{"formula": "H1 Li1 Mn2 S2", "sg": "I-4m2, no. 119", "xc": "DFT-r2SCAN", "degree of spin polarisation of a current flowing in the best direction [%]": 0.0, "maximum altermagnetic spin splitting [eV]": 0.00, "mean altermagnetic spin-splitting energy ⟨ΔE⟩ [eV]": 0.000, "energy of the lowest non-altermagnetic order relative to the lowest altermagnetic order [meV per magnetic atom]": -0.5}
{"formula": "Hg1 Ta3 Te6", "sg": "P-3m1, no. 164", "xc": "r2SCAN+rVV10", "D_calc [g/cm^3]": 9.01, "decomposition energy (negative if stable) [meV atom⁻¹]": 53, "cohesive energy Ec [eV per atom]": 4.41, "D(EF) [per eV per atom]": 0.53}
{"formula": "C4 F1 Nd1 Se1", "sg": "P1, no. 1", "xc": "r2SCAN+rVV10", "E_form [eV per atom]": -1.33}
{"formula": "Mo2 N3 Tc3", "sg": "P-6m2, no. 187", "xc": "DFT-r2SCAN", "bulk elastic modulus [GPa]": 359}
{"formula": "La5Mg2Rh3", "sg": "I213", "case": "no spin", "xc": "DFT-r2SCAN", "average volume per atom [Å³ per atom]": 26.4}
{"formula": "Be1 Cl4 Na2", "sg": "Pnma, no. 62", "xc": "r2SCAN0", "computed minimum vertical gap between the valence and conduction bands [eV]": 8.15, "D_calc [g/cm^3]": 2.02, "decomposition energy (negative if stable) [meV atom⁻¹]": -21}
{"formula": "Ba1 Cu1 Sc1 Se3", "sg": "C2/m, no. 12", "xc": "vdW-DF3-opt2", "E_form [eV per atom]": -1.43}
{"formula": "Na2 Pb1 S2", "sg": "Pbcn, no. 60", "xc": "DFT-r2SCAN", "average volume per atom [Å³ per atom]": 25.3}
{"formula": "Ni1 Pt2 Si1", "sg": "Fmmm, no. 69", "xc": "DFT-r2SCAN", "E_form [eV per atom]": -0.51}
{"formula": "MnAl2O4 spinel", "sg": "Fd-3m, no. 227", "case": "start: r²SCAN", "xc": "spin-polarised G0W0 from r2SCAN", "energy separation from the CBM up to the lowest empty d state in one-shot GW on r2SCAN [eV]": 1.63}
{"formula": "As12 Fe4 Th1", "sg": "Im-3, no. 204", "xc": "DFT-r2SCAN", "average volume per atom [Å³ per atom]": 16.7}
{"formula": "La2 S5 Zr1", "sg": "Pbam, no. 55", "xc": "DFT-r2SCAN", "magnetic moment [μ_B/atom]": 0.00}
{"formula": "RbLiS", "sg": "P4/nmm", "xc": "DFT-r2SCAN", "magnetic moment [μ_B/atom]": 0.00}
{"formula": "H9 Ti8", "sg": "Fm-3m, no. 225", "xc": "DFT-r2SCAN", "E_form [eV per atom]": -0.39}
{"formula": "Eu1 Na2 O3", "sg": "Cmmm, no. 65", "xc": "DFT-r2SCAN", "average volume per atom [Å³ per atom]": 14.6}
{"formula": "Br1 Cl3 Cr1 Rb2", "sg": "Aea2, no. 41", "xc": "r2SCAN+U+rVV10 fit to orders, Monte Carlo", "Curie temperature from energy mapping [K]": 142, "measured": "Br1 Cl3 Cr1 Rb2 (phase not stated): Curie temperature = 55 K"}
{"formula": "As1 I3 K6", "sg": "P-31c, no. 163", "xc": "DFT-PBE", "E_form [eV per atom]": -0.97}
{"formula": "Rb4 Te4 Ti1", "sg": "I-42m, no. 121", "xc": "DFT-HSE06", "computed minimum vertical gap between the valence and conduction bands [eV]": 2.30}
{"formula": "F4 K1 Ti1", "sg": "P4/mmm, no. 123", "xc": "r2SCAN+U", "maximum local magnetic moment [μ_B]": 0.70, "magnetization [T]": 0.00, "E(lowest non-FM order) − E(FM) [meV per magnetic atom]": -26}
{"formula": "B6 Ga4 O15", "sg": "R3, no. 146", "xc": "DD-r2SCANH with spin-orbit coupling", "computed band gap [eV]": 8.83}
{"formula": "Ho1 Ir2 Si2", "sg": "I4/mmm, no. 139", "xc": "DFT-r2SCAN", "remark": "4f levels left out", "computed band gap [eV]": 0.00}
{"formula": "La1 Ni2 Zn1", "sg": "R-3m, no. 166", "xc": "DFT-r2SCAN", "D_calc [g/cm^3]": 8.25, "cohesive energy Ec [eV per atom]": 3.99, "D(EF) [per eV per atom]": 0.51}
{"formula": "La1 Mg4 Si3", "sg": "P4/mmm, no. 123", "xc": "DFT-r2SCAN", "D_calc [g/cm^3]": 3.11, "decomposition energy (negative if stable) [meV atom⁻¹]": 39, "cohesive energy Ec [eV per atom]": 3.46, "D(EF) [per eV per atom]": 0.28}
{"formula": "F7 K2 Mg2 Rb1", "sg": "I4/mmm, no. 139", "xc": "DFT-r2SCAN", "D_calc [g/cm^3]": 3.36, "decomposition energy (negative if stable) [meV atom⁻¹]": 8, "cohesive energy Ec [eV per atom]": 4.46}
{"formula": "Ag1 Ca1 Li2", "sg": "Fm-3m, no. 225", "xc": "DFT-r2SCAN", "computed band gap [eV]": 0.00}
{"formula": "In3 Pd4 Tm1", "sg": "R-3m, no. 166", "xc": "DFT-PBE", "D_calc [g/cm^3]": 10.48, "decomposition energy (negative if stable) [meV atom⁻¹]": 5, "D(EF) [per eV per atom]": 0.36}
{"formula": "TlNbWO6", "sg": "Ima2", "xc": "DFT-r2SCAN", "computed minimum vertical gap between the valence and conduction bands [eV]": 3.49}
{"formula": "Li1 Rb1 Se4 Y2", "sg": "R-3m, no. 166", "xc": "r2SCAN+rVV10", "magnetic moment [μ_B/atom]": 0.00}
{"formula": "Ce1 La1 Lu2 O6", "sg": "Pmc21, no. 26", "xc": "r2SCAN+U", "average volume per atom [Å³ per atom]": 14.5}
{"formula": "V2BeB2", "sg": "Immm", "xc": "DFT-r2SCAN", "modulus of rigidity (G) [GPa]": 229, "modulus of elasticity in tension [GPa]": 528}
{"formula": "double perovskite Sr2VMoO6", "xc": "DFT-r2SCAN", "maximum local magnetic moment [μ_B]": 1.30, "magnetization [T]": 0.00, "spin polarization ratio at the Fermi energy (absolute value) [%]": 0.0, "E(lowest non-FM order) − E(FM) [meV per magnetic atom]": -171}
{"formula": "In1 Na2 Pt2", "sg": "C2/c, no. 15", "xc": "DFT-r2SCAN", "average volume per atom [Å³ per atom]": 22.1}